Simulation summary

Within DD-r2SCAN, the complex formed by nitrogen replacing oxygen and scandium replacing hafnium in Hf1 O4 Zr1 (space group Pc) (chemically ordered alloy, most stable configuration at every charge state) (remark: not checked against measurements) is found to have a minimum principal component of the elastic dipole tensor for q = 0 (positive = expansive) of -1.8 eV, a middle principal value of the elastic dipole tensor P_ij at q = 0 (positive = expands the crystal) of 9.6 eV and a maximum eigenvalue of the elastic dipole tensor P_ij for q = 0 (positive = expansive) of 11.1 eV.

Within HSE06 on r2SCAN geometries, an O atom (bonded to 3 Ga; to 1 In and 3 Ga without the defect; 2.49 Å from the defect) at an O vacancy (charge +2; the missing O was bonded to 3 Ga; nearest metals Ga at 2.2 Å, Ga at 2.6 Å, Ga at 2.6 Å, Ga at 3.1 Å and Ga at 3.2 Å) in amorphous In-Ga oxide (In:Ga = 1:2) (remark: such values missed their lab check; a learned potential made the glass; includes a lasting rearrangement of the glass) is found to have a ¹⁷O quadrupolar coupling constant C_Q of 4.63 MHz.